Computed values

| crystal | symmetry | system | theory | remark | substitution energy E_sub [eV] |
|---|---|---|---|---|---|
| Al2CTa3 | #213 | Si_Al, 1 in 8 | HSE06 hybrid DFT | doubtful: it includes the strain energy of another functional's geometry | 0.47 |